compound, space group, method, result
Pa5S6, "C2/m, monoclinic", r²SCAN, volume 22.3 Å³ per atom
Tl2NiRh3F12, R-3m, r2SCAN+U, states at the Fermi level per eV per atom of its element (Tl 6s) 0.002; states at the Fermi level per eV per atom of its element (Tl 6p) 0.015; states at the Fermi level per eV per atom of its element (Ni 3d) 0.012; states at the Fermi level per eV per atom of its element (Rh 4d) 1.08; states at the Fermi level per eV per atom of its element (F 2p) 0.077
Rb2LaHgF8, P-1, r²SCAN, hole mass (normal to the bc plane) 23 m_e; hole mass (normal to the ab plane) 34 m_e
Ba3Au4, "Cmcm, orthorhombic", r²SCAN, mean Bader charge (Ba) 1.26 e; mean Bader charge (Au) -0.95 e